Computed values

Calculations on Cu2AlBS4 [C2, monoclinic] with HSE06 yield a volume of 16.3 Å³ per atom. Calculations on Ti3Pb [I4/mmm, tetragonal] with r2SCAN yield a density of 7.857 g/cm³, a mean distance to the nearest neighbour of 2.888 Å, a lattice constant a of 4.084 Å, a lattice constant c of 8.891 Å and a mean distance from the Pb site to its 12 nearest neighbours of 2.975 Å. Calculations on Cs2PtF6 [P-3m1, trigonal] with SCAN yield an energy of formation of -2.43 eV per atom. With WC, we obtain for ZrTa6C7 [C2/m, monoclinic] ((001) biaxial strain, ε∥ = +3%, ε⊥ = 0) a density of states within about 0.4 eV of the Fermi level of 0.319 states/eV per atom. With r2SCAN, we obtain for InBPAs [Pmn21] an energy of formation of -0.09 eV per atom. With PBEsol, we obtain for Zr2Cu3AgGe4 [C222, orthorhombic] a volume of 15.8 Å³ per atom. With rev-vdW-DF2, we obtain for HfZr2Se6 [P-31c, trigonal] a volume of 25.0 Å³ per atom. Calculations on Zn2Hg2SSe3 [P3m1, trigonal] with HSE06 yield a calculated band gap of 0.87 eV.